First-principles data

Task: estimate the TM result for Mg6OsS6O2 (I4/mmm).
Answer: calculated band gap 0.30 eV

Task: estimate the DFT-PBEsol result for SnCu<sub>2</sub>SbBi<sub>2</sub> (#8).
Answer: volume 23.9 Å³/atom

Q: What does GLLB-SC give for B3 beryllium selenide ((111)-plane biaxial strain: -3%, cell clamped out of plane)?
A: The electron effective mass is 0.34 m_e.

Task: estimate the PET-OMAD-S (machine-learned potential) result for 21H-silicon carbide (#156) ((0001)-plane biaxial strain: +3%, cell clamped out of plane).
Answer: energy relative to the unstrained cell 31.61 meV/atom and mean in-plane stress, positive in tension 15.31 GPa

Task: estimate the DFT-HSE06 result for Ga3AlP2SbAs (P1) (at 4 GPa).
Answer: calculated smallest direct gap 1.132 eV

Task: estimate the DFT-PBEsol result for Pb<sub>2</sub>SnZnTe<sub>4</sub> (#166).
Answer: density of states within about 0.2 eV of the Fermi level 0.091 states/eV per atom

Task: estimate the MACE-MPA-0 (machine-learned potential) result for Sn6C5Si5 (P3m1).
Answer: volume 18.7 Å³/atom

Task: estimate the DFT (LDA) result for CoPdB<sub>2</sub> (#14) (+2% uniaxial deformation along [010]).
Answer: density of states within about 0.4 eV of the Fermi level 0.488 states/eV per atom

Q: What does DFT-r2SCAN give for Hf<sub>6</sub>InGaN (#156)?
A: The volume is 18.9 Å³/atom.

Task: estimate the DFT-PBEsol result for MnAu<sub>4</sub>CuGa<sub>2</sub> (#123) (lattice parameters set to MnRh<sub>4</sub>CuGa<sub>2</sub> values).
Answer: density of states within about 0.2 eV of the Fermi level 0.365 states/eV per atom, spin polarisation near the Fermi level -21.21 %, largest spin moment on one atom 3.296 μB and orbital moment of the most magnetic element -0.049 μB

Q: What does DFT-r2SCAN give for RbPbTe<sub>2</sub> (#140)?
A: The volume is 38.5 Å³/atom.

Task: estimate the PBEsol+DMFT result for TaNbW<sub>2</sub> (#47) (-1.5% (001) biaxial strain).
Answer: largest lasting moment of a d shell in the paramagnet 0.054 μB, largest instantaneous moment of a d shell 1.705 μB and mass enhancement of the quasiparticles 1.025

Q: What does HSEsol+SOC give for Ti3MoCo2Si3 (Amm2) (+2% biaxial strain in the (001) plane, other dimensions held)?
A: The calculated band gap is 0.00 eV.

Q: What does DFT-r2SCAN give for Ca<sub>2</sub>MgSi<sub>2</sub>Se<sub>7</sub> (#113)?
A: The hole mass (harmonic mean over directions) is 2.753 m_e and the median energy of the optical transitions is 6.133 eV.

Q: What does AM05 give for Ga<sub>4</sub>AlN<sub>2</sub>Sb<sub>3</sub> (#160)?
A: The density of states within about 0.2 eV of the Fermi level is 0.170 states/eV per atom.

Q: What does mBEEF give for La<sub>5</sub>CSe<sub>4</sub> (#79)?
A: The formation energy is -1.74 eV/atom.